Simulation summary

Cd2Hg2ZnTe5 (space group I-4m2), (100) face, film 9.1 angstroms in thickness by BEEF-vdW -> IP 5.27 eV
Cd2OS (space group Cmc2_1), (110) face, film 3.5 angstroms in thickness by GGA-PBEsol -> IP 5.87 eV
Sr5CaO6 (space group C2/m), (010) face, film 10.8 angstroms in thickness by HSE12 -> IP 4.09 eV
Be2HgZnSe4 (space group Cm), (010) surface, 7.7 Å film by HISS+SOC -> IP 6.57 eV